DFT results

1. orthorhombic In<sub>2</sub>AlN<sub>3</sub> [Cmc2<sub>1</sub>, No. 36], (310) surface: r2SCAN meta-GGA specific surface energy 1.7 J/m^2
2. triclinic Mo<sub>2</sub>Sn<sub>30</sub>Ge<sub>15</sub>Si<sub>15</sub>Sb<sub>2</sub> [P1, No. 1]: r2SCAN meta-GGA volume per atom 28 Å³/atom
3. cubic ordered Cd<sub>0.25</sub>Zn<sub>0.75</sub>Te [P-43m, No. 215]: HSEsol volume per atom 29 Å³/atom
4. orthorhombic La<sub>3</sub>NiBi [Pnma, No. 62]: r2SCAN meta-GGA E<sub>f</sub> -0.7 eV/atom